Computed values

Cu2ZnSiTe4 [I-4] by Meep, on r²SCAN with the gap of HSE06 → efficiency η of a metalens zone (λ = 365 nm) 11.2 %
wurtzite InP [P63mc] by Meep, on r²SCAN+rVV10 with the gap of HSE06 → efficiency η of a metalens zone (λ = 365 nm) 12.2 %
Ra3Si6O9N4 [P3] by Meep, on r²SCAN with the gap of HSE06 → efficiency η of a metalens zone (λ = 365 nm) 36 %
Tl2SnO3 [Pnma] by Meep, on r²SCAN with the gap of HSE06 → efficiency η of a metalens zone (λ = 365 nm) 13.2 %
chalcopyrite MgGeAs2 by Meep, on r²SCAN with the gap of HSE06 → efficiency η of a metalens zone (λ = 365 nm) 11.7 %
ordered Mg0.5Hg0.25Zn0.25S [I-42m] by Meep, on r²SCAN with the gap of HSE06 → efficiency η of a metalens zone (λ = 365 nm) 38.3 %
Ba2Sc2O5 [Ima2] by Meep, on r²SCAN with the gap of HSE06 → efficiency η of a metalens zone (λ = 365 nm) 57.9 %
BN [P63/mmc] by Meep, on r²SCAN+rVV10 with the gap of HSE06 → efficiency η of a metalens zone (λ = 365 nm) 49.9 %
ordered Sr0.25Ca0.75HfO3 [Pm] by Meep, on r²SCAN with the gap of HSE06 → efficiency η of a metalens zone (λ = 365 nm) 56.3 %
BiGaTeO6 [P312] by Meep, on r²SCAN with the gap of HSE06 → efficiency η of a metalens zone (λ = 365 nm) 76.1 %
ordered In1.5Ga0.5O3 [R-3] by Meep, on r²SCAN with the gap of HSE06 → efficiency η of a metalens zone (λ = 365 nm) 67.1 %
Tl4Si5O12 [C2/c] by Meep, on r²SCAN with the gap of HSE06 → efficiency η of a metalens zone (λ = 365 nm) 51.7 %